DFT results

When the initial uptake of tetrakis(dimethylamido)titanium after the inhibitor bis(dimethylamino)dimethylsilane (100 Pa; a layer with a one-molecule gap in each cell wherever it stays) on bare Ru(0001) versus amorphous Si3N4 with 4.3 NH2 and 4.3 NH per nm² (precursor at 10 Pa) is calculated with transition-state theory on r2SCAN+rVV10 (no better than guessing on published processes) (remark: this method missed its lab check on sticking probabilities; first steps on ideal surfaces, not a film's selectivity; one patch of a glass that a learned potential made; the slab has a lower form; this approach missed its lab check on selectivity; uptake on Ru(0001) may be too high), the log10 of the uptake rate ratio of Ru(0001) to Si3N4 at 150 °C is 1.1, the log10 of the uptake rate ratio of Ru(0001) to Si3N4 at 250 °C is 0.4 and the log10 of the uptake rate ratio of Ru(0001) to Si3N4 at 350 °C is -0.1.